Computed values

Ca3O7Ti2 in Cmc21, no. 36, La_{Ca} center, site 4a at 0 0.25 0, in the growth that favours it most by r²SCAN with HSE06 band edges (remark: further charges may be stable) -> E_form (EF at midgap) -1.75 eV
LaO12Y7 in C2/c, no. 15, La_{Y} center, site 8f at 0.22 0.25 0.72, in the growth that favours it most by r²SCAN with HSE06 band edges -> E_form (EF at midgap) 0.18 eV
tellurium (Te) in R-3, no. 148, (02-21) surface, top layer Te, then Te and Te, from the bulk band edges by HSE06 -> E_vac − E_VBM 4.85 eV; vs measured: Te (P3121): ionisation energy = 4.9 eV (photoemission threshold)
F4MgSn in C2, no. 5 by r²SCAN+rVV10 -> computed Eg (monolayer) 5.47 eV, computed single-layer band gap including spin-orbit interaction 5.44 eV
BNdPt2(10-11) surface in P6222, no. 180, top layer a half-occupied layer of Nd, then NdPt by r2SCAN -> E_vac − EF 2.82 eV
B2Ir3(011) surface in Imma, no. 74, top layer B (out of IrB), then Ir and, on the other side, top layer Ir (out of IrB), then Ir by r2SCAN -> surface energy averaged over both terminations 2.65 J m-2, mean tensile surface stress averaged over in-plane directions 3.7 N/m
AgAu2 in Immm, no. 71, V in dilute solid solution by r2SCAN (remark: it replaces Ag; with a chemical potential of -0.12 eV for the replaced atom) -> heat of solution with respect to the pure elemental solute 0.06 eV
antimony trisulfide (Sb2S3) in C2/m, no. 12, self-localized hole by r²SCAN+rVV10 (remark: no self-trapped carrier was found) -> self-trapping energy 0.00 eV